Task: estimate the hybrid DFT (HSE06) result for the (11-20) surface plane of hexagonal LuTeH (P-6m2) (t_film = 7.7 Å).
Answer: vertical distance between the film's topmost and bottommost nuclei 6.646 angstrom and minimum interatomic distance 2.038 angstrom